Within DFT-PBE, SnPb5S4Se2 [#12] (+1.5% strain applied along the [010] axis) (remark: doubtful: the gap is so narrow that the bands may be inverted) is found to have a m_e* of 0.13 m₀.
Cu3Co2 [#166] (-0.5% biaxial strain parallel to (0001)) was studied in PET-OMat-S (machine-learned potential), where its E(ε) − E(0) equals 0.636 meV atom⁻¹ and its avg. in-plane stress (+ = tension) equals -1.827 GPa.